Calculated properties

Compound  Space group  Case  Functional  Remark  Result
polar orthorhombic hafnium(IV) oxide  Pca21, orthorhombic  La at the Hf position complexed with H in an interstitial position, lowest formation energy configuration for each q  hybrid DFT (HSE06)  not checked against measurements  V_rel (q = 0) 15.0 Å³; rate of change of formation energy with (001) in-plane biaxial tensile strain at charge 0 -292 meV/%; ∂E_form/∂ε for [100] uniaxial loading with free lateral relaxation, tensile strain positive, charge 0 -89 meV/%
α-cristobalite SiO2(101) with 4.9 single silanols per nm²  -  band of the O-H stretch of hydrogen-bonded OH bonded to Si (one mode per cell) at the reacting site after the step Hf-O-H* + TiCl4 → Hf-O-TiCl3* + HCl (earlier: HfCl4 binds at O-H and loses Cl as HCl, then H2O replaces the grafted group's Cl with OH, releasing HCl (three times)), 1.6 nm² cell  DFT (PBEsol)  not checked against measurements; the product may have lower forms; rough, from few k-points  absolute IR intensity A per cell (E ∥ surface, both directions summed) 1400 km/mol